m-hafnium oxide, S atom occupying an O lattice site paired with a Mg atom occupying a Hf lattice site (S$_{\mathrm{O}}$–Mg$_{\mathrm{Hf}}$), charge -1, spin 1/2, on the O site with 3 Hf at a mean 2.08 Å, about C1 symmetry, nucleus: Hf with 7 O at 2.05 to 2.27 Å and 1 S at 2.88 Å, 2.88 Å from the atom with the most spin by r2SCAN on HSE06 geometries (remark: this charge is never the stable one) -> spin density integrated over the atom's Voronoi cell -0.007 electrons
SiGe oxide etching by acid hydrolysis with H$_{3}$O⁺(aq) (cluster Ge(OH)$_{3}$-OSiH$_{3}$, Ge-O bond broken), explicit solvation by 2 further H2O, 1 mol dm⁻³ etchant, by an associative mechanism by ωB97M-V/SMD//B3LYP-D4 (remark: this method missed its lab check; probably too high, as the hydronium must stay beside the bond) -> gas-phase ΔE$_{el}$ part of the activation Gibbs energy at 25 °C -66.2 kJ mol⁻¹, continuum solvation contribution to the Gibbs energy of activation at 25 °C 58.2 kJ mol⁻¹, zero-point energy contribution to the Gibbs free energy of activation at 25 °C 6.7 kJ mol⁻¹, thermal enthalpy part of the Gibbs energy barrier at 25 °C -3.3 kJ mol⁻¹, entropic barrier −TΔS‡ at 25 °C 60.2 kJ mol⁻¹
monoclinic zirconia, Y atom occupying a Zr lattice site paired with a Si atom occupying a Zr lattice site (Y$_{\mathrm{Zr}}$–Si$_{\mathrm{Zr}}$), charge 0, spin 1/2, about C1 symmetry, nucleus: Zr with 7 O at 2.03 to 2.28 Å, 4.24 Å from the atom with the most spin by HSE06 (remark: a lower, rearranged state exists; the isotropic part is numerically unsure by about 3 MHz; the isotropic part lacks core polarization) -> zirconium-91 principal hyperfine coupling (smallest in magnitude) -20.6 MHz, intermediate-magnitude principal value of the ⁹¹Zr hyperfine tensor -20.9 MHz, A(⁹¹Zr) principal value (largest in magnitude) -38.3 MHz
Al-doped MgZnO$_{2}$ (Pmc2₁) with 3.12% of the Zn sites replaced by Al (6.6×10²⁰ cm⁻³), ordered alloy, neutral dopants in a periodic supercell, undoped r2SCAN lattice parameters, without SOC by TASK on r2SCAN geometries (remark: the same calculation in HSE06 missed its lab check) -> rigid-band blue shift of the absorption edge of the undoped host at the same electron density 0.695 eV, optical mass for the same number of electrons added to the frozen bands of the undoped host 0.459 mₑ, unscreened plasma energy of the undoped host in the rigid-band approximation at the same electron concentration 1.41 eV
bare Ir(111), C atom (bonded to 3 H and C; one of 6 alike) of intact adsorbed W(NtBu)2(NMe2)2, coverage 0.63 per nm² by RPBE ΔSCF on r2SCAN+rVV10 geometries (remark: not checked against measurements; a charge-transfer final state, so the main line may lie higher) -> core-level C 1s binding-energy shift (relative to C bonded to 3 H and C in gaseous W(NtBu)2(NMe2)2, after adding the adsorbate-free surface's work function) 0.45 eV
the gas-phase dissociative ionization e⁻ + SnCl2(OMe2) → SnCl(OMe2) + Cl⁺ + 2 e⁻ by CCSD(T)//ωB97X-D3(BJ) (remark: not checked against measurements) -> thermochemical threshold at 0 K 17.01 eV
surface reaction MoCl$_{4}$* + Si* ⟶ MoCl$_{3}$* + SiCl* over Si-terminated tetragonal MoSi$_{2}$(112) with 16.9 nm⁻² of preadsorbed Si, in-plane cell area 1.24 nm² by optB88-vdW//rev-vdW-DF2 (remark: the same calculation in rev-vdW-DF2 missed its lab check on clean surfaces' barriers; the layer has a lower arrangement that the search missed; the surface itself rearranges; the layer rearranges into a lower form than its reference; the clean surface's value is doubtful) -> E$_{TS}$(covered) − E$_{TS}$(clean), both relative to the gas phase -0.26 eV
hydroxylated α-cristobalite SiO$_{2}$(101) (single silanols, 4.9 OH/nm²), band of the symmetric C-H stretch of CH3 bonded to C (mixed with the symmetric C-H stretch of CH2 bonded to C and N; 2 modes per cell) at the reacting site after the step O-SiMe3* + SiH2(NEt2)2 → O-SiH2(NEt2)* + SiMe3(NEt2) (earlier: SiMe3(NMe2) binds at O-H and loses NMe2 as HNMe2), in-plane cell area of 1.6 nm² by rev-vdW-DF2 (remark: the product may have lower forms) -> mean length of the bonds involved in the stretch 1.102 Å
an extra V atom in amorphous W4N, relaxed from the largest voids, mean over sites by r²SCAN (remark: not checked against measurements; a learned potential made the glass) -> heat of solution relative to bulk V 0.00 eV
the reaction Al(Me-amd)(CH3)* → Al(Me-amd)* + CH3* on Cu(111), Me-amd: N,N'-dimethylacetamidinate by harmonic transition-state theory on r2SCAN+rVV10//rev-vdW-DF2 (remark: the same calculation in rev-vdW-DF2 missed its lab check on barriers) -> log₁₀ of the forward rate constant k$_{f}$ (s⁻¹) at 200 °C 3.7, log₁₀ of the forward rate constant k$_{f}$ (s⁻¹) at 300 °C 5.3, log₁₀ of the forward rate constant k$_{f}$ (s⁻¹) at 400 °C 6.4, log10 of the reverse rate coefficient in s⁻¹ per surface site at 300 °C, for unit coverages of the reacting species 9.9
anatase titanium dioxide [I4$_{1}$/amd, tetragonal], Ni atom occupying a Ti lattice site (Ni$_{\mathrm{Ti}}$), charge +2, spin 1, about C2 symmetry, nucleus: O with 1 Ni at 1.84 Å and 2 Ti at 2.16 to 2.37 Å, with the most spin, mean of 2 alike by r2SCAN on HSE06 geometries (remark: a lower, rearranged state exists) -> quadrupolar coupling constant χ of oxygen-17 -11.3 MHz, spin density integrated over the atom's Voronoi cell 0.855 electrons
a shorted capacitor of tetragonal (P4mm) BaTiO3 (001) on SrO-ended SrRuO3(001) and under Al(001), 17 cation planes thick, ending in TiO2, cubic perovskite SrRuO3 and fcc Al strained to fit the film, abrupt single-domain model by r2SCAN+rVV10 (remark: not checked against measurements) -> lower principal strain of the bottom electrode to fit the film (positive if tensile) 1.2 %, higher principal strain of the bottom electrode to fit the film (positive if tensile) 1.2 %, lower principal strain of the top electrode to fit the film (positive if tensile) -0.5 %, higher principal strain of the top electrode to fit the film (positive if tensile) -0.5 %
reactant complex of the gas-phase oxidative addition Ru(cod)(CO)2 + HCl → RuH(cod)Cl(CO)2, singlet; cod: 1,5-cyclooctadiene by PBE0-D3(BJ)//ωB97X-D3(BJ) (remark: not checked against measurements) -> enthalpy change from the free reactants at 298 K -35.9 kJ mol⁻¹
amorphous InGaZnO$_{4}$ with a surface OH density of 6.9 nm⁻², band of the Si-O stretch of OH bonded to Si (mixed with the bend of OH bonded to two Zn; one mode per cell) at the reacting site after the step O-SiH2(NEt2)* + H2O → O-SiH2(OH)* + HNEt2 (earlier: SiH2(NEt2)2 binds at O-H and loses NEt2 as HNEt2), in-plane cell area of 1.2 nm² by PBEsol (remark: one small patch, and a learned potential made the glass; the product may have lower forms) -> mean length of the bonds involved in the stretch 1.640 Å
4H-silicon carbide, Cl atom occupying a C lattice site paired with an As atom occupying a Si lattice site (Cl$_{\mathrm{C}}$–As$_{\mathrm{Si}}$), 4H polytype, charge +1, spin 1/2, on the hexagonal site of C and the hexagonal site of Si, about Cs symmetry, nucleus: Cl with 3 Si at 2.20 to 2.45 Å, part of the defect, 2.45 Å from the atom with the most spin by r2SCAN on HSE06 geometries (remark: the isotropic part lacks core polarization; in a test radical the isotropic part was over 25% off the all-electron value) -> ³⁵Cl isotropic hyperfine coupling constant 68.4 MHz, b(³⁵Cl) (with A∥ = a + 2b) 2.04 MHz
bixbyite indium oxide, Co atom occupying an In lattice site (Co$_{\mathrm{In}}$), In site with O coordination number 6 and average bond distance 2.18 Å, supercell moment 3 μB for charge +1, 4 μB for charge 0, metastable atomic arrangement for charge +1 by r²SCAN (remark: a lower electronic state was found; the spin is unsure; from an extrapolated curve; such barriers missed their lab check, and real ones can be far lower) -> ΔE$_{b}$ for electron capture, q = +1 (classical, from potential energy curves along the configuration coordinate) 0.00 eV
amorphous indium zinc oxide with an atomic In:Zn ratio of 5:1, O atom (bonded to 4 In; 3.43 Å from the defect) at an O vacancy holding one H (charge +1; as H on metal; the missing O was bonded to 3 In; nearest metals In at 1.9 Å, In at 2.0 Å, In at 2.1 Å, In at 3.6 Å and In at 3.7 Å) by LAK on r2SCAN geometries (remark: such values missed their lab check; a learned potential made the glass) -> ¹⁷O C_Q -1.49 MHz
hexagonal Ru (ruthenium) [P6$_{3}$/mmc, hexagonal], brittle cleavage along a (0001) sheet of In solutes occupying Ru lattice sites, 3.95 In atoms/nm² (1 per 4 primitive surface cells), charge-neutral supercell, cleaved between atomic layers 2.13 Å apart by r²SCAN (remark: r2SCAN probably overstates the clean faces' magnetism) -> largest site magnetic moment with the two halves moved rigidly far apart 0.64 μ_B
a free-standing (110) film of 4 cation layers cut from rutile (P42/mnm) SnO2, 2×1 cell, with 1 × (O replaced by 2 F) on each face per 43 Å² cell by PBEsol on r2SCAN+rVV10 geometries (remark: not checked against measurements) -> γ$_{surf}$ (mean of both faces, relative to the crystal and free HF and H2O at 0 K) 0.46 J/m2, relative energy with respect to bulk rutile (P42/mnm) and isolated HF and H$_{2}$O molecules at 0 K 154.9 meV per cation, total-energy change per oxygen atom of the bare film replaced by 2 F, with uptake of HF and release of H$_{2}$O (exothermic if negative) -1.810 eV, absolute difference in E$_{vac}$ between the top and bottom surfaces 0.00 eV
Sn substituting for Ti at the (113) twin boundary in C54 TiSi2, substituting on the most open Ti site, one solute atom per 0.72 nm², with a the shortest axis and c the longest by r²SCAN (remark: not checked against measurements) -> segregation energy E$_{seg}$ (zero: solute substituting in bulk TiSi$_{2}$, negative: bound) -1.21 eV
amorphous indium zinc oxide with an atomic In:Zn ratio of 2:1, In atom (bonded to 5 O; to 6 O without the defect; 2.41 Å from the defect) at an O vacancy holding one H (charge +1; as H on metal; the missing O was bonded to 3 In and 1 Zn; nearest metals In at 2.3 Å, In at 2.4 Å, In at 2.4 Å, Zn at 2.7 Å and In at 2.9 Å) by r²SCAN (remark: not checked against measurements; a learned potential made the glass; the structure isn't a minimum in HSE06; includes a lasting rearrangement of the glass; without the cell's charged background, about 0.2 eV higher per unit of positive charge; with the core hole its sign may differ) -> initial-state indium 1s core-electron binding energy minus its mean value in the film without defects 0.38 eV, initial-state In 1s core-level binding energy shift relative to the same atom in the defect-free structure 0.10 eV
tetragonal Al$_{3}$Os$_{2}$ [I4/mmm, tetragonal] by PBEsol + non-self-consistent spin-orbit coupling on rescaled r2SCAN geometries (remark: not checked against measurements) -> bulk ballistic conductance per unit area along [100] at 300 K 0.565 ×10¹⁵ S/m²
otherwise bare NiSi(010) slab (Pnma, with b the smallest lattice parameter) carrying 3.5 N adatoms per nm², surface area of 1.13 nm² per cell by r2SCAN+rVV10 (remark: a rebuilt layer, which a real surface needn't reach; the starting surface has a lower form) -> Q$_{Bader}$ (mean, before modification) of surface Ni that ends up bonded to 1 added N -0.48 e, final-state mean Bader charge of surface nickel bonded to 1 added N -0.31 e, pre-modification average Ni–Si back-bond distance (bonds that remain unbroken) at surface Ni sites that bind 1 added N 2.292 Å, mean interatomic distance along intact Ni–Si back bonds in the modified surface, for surface Ni binding 1 added N 2.320 Å
hexagonal La2O3 [P-3m1], F on O's site next to Zr on La's site, charge +1, spin 1/2, on the O site with 6 La at a mean 2.73 Å, about C1 symmetry, nucleus: Zr with 5 O at 2.06 to 2.16 Å, part of the defect and with the most spin by r2SCAN on HSE06 geometries (remark: hardly checked against measurements for such a metal; the orbital term is left out, and may be large; the isotropic part lacks core polarization; in a test radical the isotropic part was over 25% off the all-electron value) -> Zr-91 spin-dipolar hyperfine constant A$_{dip}$ (A∥ = A$_{iso}$ + 2A_dip) -6.09 MHz
TaN/o-Hf$_{0.5}$Zr$_{0.5}$O$_{2}$/TaN stack in short circuit ((001)-oriented Pca2_1 film, Ta-terminated (111) electrodes), 8 cation planes thick, ordered alloy, rock-salt TaN strained to fit the film, abrupt single-domain model, polarization counted from cubic fluorite, with 1/2 H added for each outermost cation at its top interface, polarized away from the top interface, at the interface that the polarization points away from by r2SCAN+rVV10 (remark: not checked against measurements) -> maximum height of the film's O atoms above its outermost cation plane 1.66 Å
luzonite-type Ga$_{0.75}$Al$_{0.25}$As, Ti atom occupying a Ga lattice site (Ti$_{\mathrm{Ga}}$), chemically ordered alloy by HSE06 (remark: this method missed its lab check on levels) -> zero-phonon line (ZPL) for hole capture at q = -1 1.32 eV, Franck–Condon shift for hole capture at charge -1 0.10 eV, luminescence peak if a centre of charge -1 captures a hole radiatively 1.22 eV, emission FWHM at 300 K for hole capture in charge state -1 0.17 eV
orthorhombic NiGe (nickel germanide) [Pnma, orthorhombic], structure type MnP, lattice parameters b < a < c, [001] tensile test under uniaxial stress conditions by r²SCAN -> energy relative to the unstrained structure at 1% tensile strain 0.5 meV/atom, energy relative to the unstrained structure at 2.5% tensile strain 3.1 meV/atom, energy relative to the unstrained structure at 5% tensile strain 11.4 meV/atom, energy relative to the unstrained structure at 6.2% tensile strain 17.0 meV/atom, energy relative to the unstrained structure at 6.9% tensile strain 20.2 meV/atom, energy relative to the unstrained structure at 7.5% tensile strain 23.4 meV/atom
the gas-phase addition MoO2Cl2 + HBr → MoO(OH)BrCl2 by ωB97X-D3(BJ) -> H–Br distance in the product (broken bond) 2.83 Å, Mayer bond order between the formerly bonded H and Br atoms in the product 0.00, Mo–Br internuclear separation for the product's new bond 2.49 Å, Mayer bond index for the Mo-Br bond formed in the product 0.98, H–O internuclear separation for the product's new bond 0.97 Å, Mayer bond index for the H-O bond formed in the product 0.93
parallel bilayer of MgBr$_{2}$ on ZrSe$_{2}$ midway between AbC AbC and AbC BcA stacking, stacking notation starts at the bottom, capitals mark anions, common in-plane lattice imposed on the layers by rev-vdW-DF2 (remark: not checked against measurements; sensitive to the choice of valence shells) -> total energy referenced to the AbC AbC stacking order 18.40 meV per unit cell, spacing of the atomic planes bounding the van der Waals gap 3.295 Å
F diffusion along the Σ5 (001) twist grain boundary in bcc Mo by PBEsol (remark: the same calculation in r2SCAN missed its lab check) -> E$_{a}$ along [310], with any defect formation energy included 0.63 eV, E$_{a}$ along [-130], with any defect formation energy included 0.63 eV, activation energy in the easiest direction minus the bulk value -0.02 eV, difference between grain-boundary and bulk activation energies plus segregation energy (lowest-barrier direction) -2.30 eV
oxidative attack of aqueous HO$_{2}$⁻ on the Ge–Sn bond of the GeF$_{3}$–SnH$_{3}$ cluster model of GeSn, alternative path (not the lowest found) via multi-step oxidation, 3 extra explicit waters, 1 M etchant by ωB97M-V/SMD//B3LYP-D4 (remark: this method missed its lab check; rough, as a constrained structure stands in for a saddle; probably too high, as this functional overestimates saddles with a long O-O bond) -> free energy of activation ΔG$_{act}$ (25 °C, max. rise from reactants or any prior minimum) 81.8 kJ mol⁻¹
reaction C$_{2}$H$_{2}$* → 2 CH* on Si-terminated Mo$_{3}$Si(110) precovered with 17.7 Si per nm², in-plane cell area 1.35 nm² by harmonic transition-state theory on optB88-vdW//rev-vdW-DF2 (remark: the same calculation in rev-vdW-DF2 missed its lab check on clean surfaces' barriers; the surface itself rearranges; an adsorbed state may be short-lived; the search may have missed a lower arrangement of the layer; the barrier may be too low, as DFT didn't follow the whole path) -> log10 of the reverse rate coefficient in s⁻¹ per surface site at 300 °C, for unit coverages of the reacting species -0.2